First-principles data

Task: estimate the r²SCAN result for Al₂Ir₂Y (space group I4/mmm, No. 139).
Answer: mean Bader charge (Y) 1.84 e, mean Bader charge (Ir) -2.94 e and mean Bader charge (Al) 2.02 e

Q: What does r2SCAN+rVV10 give for Sr4AsBr5 (space group C2/m)?
A: The mean Bader charge (Sr) is 1.53 e, the mean Bader charge (As) is -2.01 e and the mean Bader charge (Br) is -0.82 e.

Task: estimate the r²SCAN result for PtV₂Ta (space group Ama2, No. 40).
Answer: mean Bader charge (Ta) 0.71 e, mean Bader charge (V) 0.78 e and mean Bader charge (Pt) -2.27 e

Q: What does r²SCAN give for Al₄AgLa₂Ge₃ (space group P-4m2, No. 115)?
A: The mean Bader charge (La) is 1.36 e, the mean Bader charge (Ag) is -1.24 e, the mean Bader charge (Al) is 1.10 e and the mean Bader charge (Ge) is -1.96 e.

Task: estimate the r²SCAN result for HgAg₃Na₃F₈ (space group R-3m, No. 166).
Answer: mean Bader charge (Na) 0.90 e, mean Bader charge (Ag) 0.75 e, mean Bader charge (Hg) 1.23 e and mean Bader charge (F) -0.77 e

Q: What does r²SCAN give for RhFe₅Ti₆ (space group Cmmm, No. 65)?
A: The mean Bader charge (Ti) is 1.29 e, the mean Bader charge (Fe) is -1.19 e and the mean Bader charge (Rh) is -1.79 e.

Task: estimate the r²SCAN result for MoTaC (space group C2/m, No. 12).
Answer: mean Bader charge (Ta) 1.21 e, mean Bader charge (Mo) 0.55 e and mean Bader charge (C) -1.75 e

Task: estimate the r²SCAN result for V₃LiO₈ (space group P2₁/m, No. 11).
Answer: mean Bader charge (Li) 0.93 e, mean Bader charge (V) 2.32 e and mean Bader charge (O) -0.98 e

Q: What does r²SCAN give for Zn₂MgBaGe₂ (space group P-3m1, No. 164)?
A: The mean Bader charge (Ba) is 1.22 e, the mean Bader charge (Mg) is 1.60 e, the mean Bader charge (Zn) is -0.20 e and the mean Bader charge (Ge) is -1.21 e.

Q: What does r²SCAN give for Tc₂ZnSr₆O₁₂ (space group C2/m, No. 12)?
A: The mean Bader charge (Sr) is 1.60 e, the mean Bader charge (Zn) is 1.37 e, the mean Bader charge (Tc) is 2.29 e and the mean Bader charge (O) is -1.30 e.

Task: estimate the r2SCAN+rVV10 result for UH₈C₁₄O₆ (space group C2/m, No. 12).
Answer: mean Bader charge (U) 3.11 e, mean Bader charge (H) 0.08 e, mean Bader charge (C) 0.22 e and mean Bader charge (O) -1.14 e

Q: What does r²SCAN give for Ga₂ZnPtSc₄ (space group R-3m, No. 166)?
A: The mean Bader charge (Sc) is 1.50 e, the mean Bader charge (Pt) is -2.23 e, the mean Bader charge (Zn) is -1.07 e and the mean Bader charge (Ga) is -1.36 e.

Task: estimate the r2SCAN+rVV10 result for C₆H₂₂Cl₄N₂Sn (space group P-1, No. 2).
Answer: mean Bader charge (N) -1.12 e, mean Bader charge (H) 0.14 e, mean Bader charge (Sn) 1.83 e, mean Bader charge (C) 0.03 e and mean Bader charge (Cl) -0.72 e

Task: estimate the r²SCAN result for AlGaZn₃ (space group C2/m, No. 12).
Answer: mean Bader charge (Zn) -0.15 e, mean Bader charge (Ga) -0.05 e and mean Bader charge (Al) 0.51 e

Q: What does r²SCAN give for Co₆Fe (space group I4/mmm, No. 139)?
A: The mean Bader charge (Fe) is 0.26 e and the mean Bader charge (Co) is -0.04 e.

Q: What does r²SCAN give for InGd₂ (space group P6₃/mmc, No. 194)?
A: The mean Bader charge (Gd) is 0.99 e and the mean Bader charge (In) is -1.98 e.

Task: estimate the r2SCAN+rVV10 result for PbTlBr₃ (space group R3c, No. 161).
Answer: mean Bader charge (Tl) 0.71 e, mean Bader charge (Pb) 1.21 e and mean Bader charge (Br) -0.64 e

Task: estimate the r2SCAN+rVV10 result for C4H11B10ClNO3Re (space group P1).
Answer: mean Bader charge (Cl) -0.73 e

Q: What does r2SCAN+rVV10 give for C₃₀H₁₈N₆O₄S₁₂ (space group P-1, No. 2)?
A: The mean Bader charge (C) is 0.21 e, the mean Bader charge (H) is 0.21 e, the mean Bader charge (O) is -1.22 e, the mean Bader charge (N) is -1.33 e and the mean Bader charge (S) is 0.22 e.

Q: What does r2SCAN+rVV10 give for HgBaCs₂Sb₂ (space group Pmc2₁, No. 26)?
A: The mean Bader charge (Cs) is 0.66 e, the mean Bader charge (Ba) is 1.34 e, the mean Bader charge (Hg) is -0.33 e and the mean Bader charge (Sb) is -1.16 e.

Task: estimate the r2SCAN+rVV10 result for ordered GeSe₀.₅S₀.₅ (space group Pmc2₁, No. 26).
Answer: mean Bader charge (Ge) 0.77 e, mean Bader charge (Se) -0.68 e and mean Bader charge (S) -0.86 e

Q: What does r²SCAN give for Pd₅MgSe (space group P4/mmm, No. 123)?
A: The mean Bader charge (Mg) is 1.62 e, the mean Bader charge (Pd) is -0.30 e and the mean Bader charge (Se) is -0.13 e.

Task: estimate the r²SCAN result for MnPb₂SbO₈ (space group C2/m, No. 12).
Answer: mean Bader charge (Pb) 2.21 e, mean Bader charge (Mn) 1.88 e, mean Bader charge (Sb) 3.06 e and mean Bader charge (O) -1.17 e

Task: estimate the r²SCAN result for RuPt (space group P4/nmm).
Answer: mean Bader charge (Ru) 0.22 e and mean Bader charge (Pt) -0.22 e

Q: What does r²SCAN give for ordered CuBSe₁.₅S₀.₅ (space group C2, No. 5)?
A: The mean Bader charge (Cu) is 0.44 e, the mean Bader charge (B) is 0.99 e, the mean Bader charge (Se) is -0.60 e and the mean Bader charge (S) is -1.07 e.

Task: estimate the r²SCAN result for Cu₅Ni₂La₅ (space group C2/m, No. 12).
Answer: mean Bader charge (La) 1.27 e, mean Bader charge (Ni) -0.87 e and mean Bader charge (Cu) -0.93 e

Task: estimate the r²SCAN result for Ba₆Na₁₆N (space group Im-3m, No. 229).
Answer: mean Bader charge (Na) 0.12 e, mean Bader charge (Ba) 0.56 e and mean Bader charge (N) -1.91 e

Q: What does r²SCAN give for Co₂HfP₂ (space group I4/mmm, No. 139)?
A: The mean Bader charge (Hf) is 1.81 e, the mean Bader charge (Co) is -0.07 e and the mean Bader charge (P) is -0.84 e.

Task: estimate the r²SCAN result for Ta2RhPt (space group I4/mmm).
Answer: mean Bader charge (Ta) 1.13 e, mean Bader charge (Rh) -0.86 e and mean Bader charge (Pt) -1.40 e

Task: estimate the r2SCAN+rVV10 result for Bi₃AlBa₃ (space group Cmce, No. 64).
Answer: mean Bader charge (Ba) 1.29 e, mean Bader charge (Al) 1.22 e and mean Bader charge (Bi) -1.70 e

Q: What does r²SCAN give for In₅Ag₂Mg₄ (space group P2/m, No. 10)?
A: The mean Bader charge (Mg) is 1.52 e, the mean Bader charge (Ag) is -1.33 e and the mean Bader charge (In) is -0.69 e.

Q: What does r²SCAN give for Y₂K₂Sb₂S₉ (space group Pba2, No. 32)?
A: The mean Bader charge (K) is 0.83 e, the mean Bader charge (Y) is 2.01 e, the mean Bader charge (Sb) is 1.27 e and the mean Bader charge (S) is -0.92 e.